First-principles data

Calculations on CeNiV$_2$O$_8$ (P-3m1) with r2SCAN+U yield a heat of formation of -2.41 eV atom⁻¹.
With r2SCAN, we obtain for CeNiNpS$_4$ (P2$_1$/m) a heat of formation of -1.72 eV atom⁻¹.
Calculations on Sc$_2$MnRu$_5$Si$_2$ (P4/mbm) with r2SCAN yield a heat of formation of -0.61 eV atom⁻¹.
Calculations on NH$_4$TiOF$_3$ (Pma2) with r2SCAN+rVV10 yield a heat of formation of -2.02 eV atom⁻¹.